Simulation summary

Crystal	System	Functional	Remark	Result
gaseous SnMe2(iPr)	name: isopropyldimethyltin	binary-encounter-Bethe (BEB) theory on Hartree-Fock orbitals with an ωB97M-V threshold	not checked against measurements	total electron-impact ionization cross section at the peak 18.5 Å²; electron kinetic energy at the ionisation cross-section peak (E_peak) 68 eV
SiCl3CH2CHCH2* → SiCl2CH2CHCH2* + Cl* step on the Si-terminated IrSi(011) slab (axes b < a < c)	-	RPBE//rev-vdW-DF2	-	forward activation barrier from the adsorbed reactant 1.28 eV; energy of the activated complex relative to the reactant in the gas phase 1.19 eV
interstitial H near the interface of SiO2 on the polar faces of 4H-SiC	1.6 Å into the amorphous SiO2 from interface 1, the Si face, (0001), of 4H-SiC against SiO2, bonded to 1 O at charge +1, bonded to 1 Si at charge -1	HSE06	one site in one model; one charge is only metastable; the H stays a proton, with its electrons on the stack's own atoms; this method missed its lab check	optical transition level for charge 0 → +1 above EV of 4H-SiC 2.56 eV; E(q = +1, geometry of q = 0) − E(q = +1, relaxed geometry) 0.71 eV; mass-weighted atomic displacement on charge capture or emission, ΔQ (+1/0) 1.5 amu^½ Å
the gas-phase dissociation GeHMe2Cl → GeHMeCl + CH3	-	r2SCAN-D4//ωB97X-D3(BJ)	not checked against measurements	bond cleavage energy at 0 K 3.13 eV